Relaxed structures from a DFT study of the reaction Si3H8* → SiH3SiHSiH3* + H* on Ni/Si-terminated NiSi(111) precovered with 6.9 Cl per nm²

They can include metastable forms and reference structures, such as a clean host or a free molecule. Learned potentials proposed many of the starting structures, and made any amorphous part.

A slab (Cl8Ni42Si48), relaxed in rev-vdW-DF2 with the first 51 atoms held:
98
Lattice="12.2077 0 0 -3.6401 9.4845 0 0 0 27.5" pbc="T T F"
Si 10.925 0.632 6
Si 5.643 3.794 6
Si 0.36 6.955 6
Ni 10.224 2.833 6.214
Ni 4.942 5.995 6.214
Ni -0.341 9.156 6.214
Si 5.426 0.475 6.349
Si 0.144 3.637 6.349
Si 7.069 6.798 6.349
Si 1.746 1.488 6.425
Si 8.671 4.65 6.425
Si 3.389 7.811 6.425
Ni 3.874 2.291 6.56
Ni -1.409 5.453 6.56
Ni 5.516 8.614 6.56
Si 8.455 1.331 6.774
Si 3.172 4.492 6.774
Si -2.11 7.654 6.774
Ni 6.365 2.25 7.511
Ni 1.083 5.412 7.511
Ni 8.008 8.573 7.511
Ni -0.119 1.743 7.78
Ni 6.806 4.905 7.78
Ni 1.523 8.066 7.78
Si 9.998 2.662 8.517
Si 4.716 5.824 8.517
Si -0.567 8.985 8.517
Ni 2.372 1.702 8.731
Ni 9.297 4.863 8.731
Ni 4.015 8.025 8.731
Si 6.102 0.357 8.942
Si 4.499 2.505 8.866
Si 0.82 3.518 8.942
Si -0.783 5.667 8.866
Si 7.745 6.68 8.942
Si 6.142 8.828 8.866
Ni 8.229 1.16 9.077
Ni 2.947 4.321 9.077
Ni -2.336 7.483 9.077
Si 0.603 0.2 9.291
Si 7.528 3.361 9.291
Si 2.246 6.522 9.291
Ni 10.721 1.119 10.028
Ni 5.438 4.28 10.028
Ni 0.156 7.441 10.028
Ni 4.236 0.612 10.296
Ni -1.046 3.773 10.296
Ni 5.879 6.934 10.296
Si 2.147 1.531 11.033
Si 9.072 4.692 11.033
Si 3.789 7.854 11.033
Ni 1.441 3.745 11.187
Ni 8.366 6.93 11.228
Ni 6.703 0.589 11.271
Si 8.849 1.391 11.417
Si 5.157 2.398 11.398
Si 3.574 4.529 11.418
Si -1.705 7.703 11.418
Si 6.795 8.729 11.401
Si -0.122 5.556 11.456
Ni 2.037 6.324 11.538
Ni 0.389 0.051 11.583
Ni 7.319 3.21 11.572
Si -0.316 2.249 11.765
Si 6.623 5.408 11.764
Si 1.312 8.535 11.777
Ni 4.44 6.255 12.726
Ni 3.285 2.627 12.834
Ni 9.697 3.109 12.782
Ni 4.941 8.953 12.831
Ni -0.873 9.434 12.754
Ni -1.99 5.789 12.861
Si 1.286 3.532 13.533
Si 6.555 0.248 13.637
Ni 5.769 2.467 13.558
Ni 0.498 5.721 13.639
Si 8.215 6.665 13.57
Ni 7.372 8.818 13.581
Ni -0.483 1.89 13.908
Ni 6.442 5.055 13.92
Si 2.547 6.613 13.873
Ni 1.081 8.26 13.95
Si 7.814 3.18 14.012
Si -2.766 9.467 13.998
Si 4.287 4.252 14.097
Si 9.547 1.1 14.154
Si -1.059 7.421 14.198
Si 4.185 1.016 14.267
Si -1.064 4.159 14.281
Si 5.807 7.307 14.273
Cl 0.668 1.135 15.86
Cl 7.538 4.274 15.909
Cl 3.673 4.379 16.106
Cl 9.102 1.173 16.213
Cl 4.063 0.97 16.339
Cl -1.229 4.16 16.347
Cl 5.457 7.335 16.314
Cl -1.523 7.496 16.256
